formula  functional  remark  log10 of an upper bound on the high-pressure rate constant in s⁻¹ (200 °C)  log10 of an upper bound on the high-pressure rate constant in s⁻¹ (300 °C)  log10 of an upper bound on the high-pressure rate constant in s⁻¹ (400 °C)
gas-phase reaction ReI(CO)5 → ReI(CO)4 + CO  a collision-limit estimate on PBE0-D3(BJ)  not checked against measurements  2.8  5.5  7.4